Calculated properties

rutile tin dioxide (P4₂/mnm), Mg dopant on a Sn site (Mg_{Sn}), charge 0, spin 1, about C2v symmetry, nucleus: Sn with 6 O at 2.05 to 2.08 Å, 4.82 Å from the atom with the most spin, mean of 4 alike
functional: PBEsol on HSE06 geometries
remark: not a gapped ground state in this method; the isotropic part lacks core polarization
a_iso(¹¹⁹Sn): 14.7 MHz
anisotropic part (A∥ − a)/2 of the ¹¹⁹Sn hyperfine interaction: -0.07 MHz